DFT results

Task: estimate the DFT (PBEsol) result for substitutional B on the Si site (next to 2 Ge and 2 Si) in SiGe (I-4m2) (sublattice concentration 1/15).
Answer: computed widest gap near the Fermi level 0.279 eV and computed gap between filled and empty levels 0.000 eV
When Si0.5Ge0.5 (alloy, amorphous) is measured, the optical gap is 1.45 eV (film, hydrogenated a-Si,Ge:H, about 50 at.% Ge, glow discharge, Tauc plot).

Q: What does DFT-LDA give for a 2D sheet of CdCl2 (cadmium chloride) (R-3m) (number of layers: 2)?
A: The electron affinity is 4.67 eV.

Task: estimate the DFT (PBE) result for Cd4S3Se(010) surface (Cm) (slab thickness = 6.4 Å).
Answer: mean distance to the nearest neighbour 2.517 Å, distance between the film's outermost nuclei 4.715 Å and shortest distance between two atoms 2.465 Å

Q: What does PET-OMat-S (machine-learned potential) give for VSe2 (vanadium diselenide) (P-3m1) (remark: not the ground state; doubtful: it includes the strain energy of another functional's geometry)?
A: The formation energy is -0.67 eV/atom.

Task: estimate the DFT (PBE) result for TiTaV2O8 (P2/m).
Answer: net magnetic moment 0.25 μB/atom

Task: estimate the r2SCAN meta-GGA result for the (110) facet of Ta (tantalum) (Im-3m) (slab thickness = 13.9 Å).
Answer: surface energy 2.53 J/m2
In the lab, Ta (Im-3m) shows a mean surface energy of 2.5 J/m² (solid at melting point).

Q: What does DFT-LDA give for hcp cadmium(10-11) surface (P6_3/mmc) (slab thickness = 9.5 Å) (remark: doubtful: the cells may differ in a second way, such as a distortion that only some of them made, so their differences needn't come from the stated change)?
A: The density of states within about 0.2 eV of the Fermi level is 0.275 states/eV per atom.

Q: What does r²SCAN+D3(BJ)-ATM give for rutile-type iridium oxide?
A: The density of states within about 0.4 eV of the Fermi level is 0.463 states/eV per atom.

Task: estimate the MACE-MPA-0 (machine-learned potential) result for Ba2BiPbO6 (C2/m).
Answer: shear modulus (Hill average) 31.91 GPa, Young's modulus (Hill average) 86.39 GPa, highest zone-centre vibration of the computed cell 453.1 cm⁻¹, energy of mixing from BaBiO3 and BaPbO3 in the C2/m structure -9.818 meV/atom, Poisson's ratio (Hill average) 0.353 and longitudinal speed of sound in a polycrystal 4.258 km/s

Task: estimate the DFT (PBEsol) result for AgAl(11-20) surface (P-6m2) (slab thickness = 8.8 Å).
Answer: surface energy 1.09 J/m2

Q: What does rSCAN give for Cd substituting for Mg (next to 2 Cu and 10 Mg) in Mg6CuSb (Amm2) (16.7% Cd)?
A: The density of states within about 0.4 eV of the Fermi level is 0.289 states/eV per atom.

Q: What does DFT (PBEsol) give for VMoN2(10-10) surface (P-3m1) (slab thickness = 7.2 Å)?
A: The surface energy is 2.44 J/m2.